{"formula": "Tl2Al2SeS3", "sg": "C2/m", "xc": "PBEsol", "average volume per atom [Å³ per atom]": 27.8}
{"formula": "Ag3AlS4", "sg": "Pmm2", "xc": "PBEsol+D3", "remark": "doubtful: it includes the strain energy of another functional's geometry", "relative energy E_rel (reference: I-42m ordering) [meV atom⁻¹]": 15.41}
{"formula": "Cd3ZnTe4", "sg": "C2/m", "xc": "r2SCAN", "density of states within about 0.2 eV of the Fermi energy [states/eV per atom]": 0.155}
{"formula": "PtNi2In4", "sg": "R-3m", "case": "-1.5% uniaxial strain along [0001]", "xc": "r2SCAN", "strain averaged over the two transverse directions [%]": 0.627}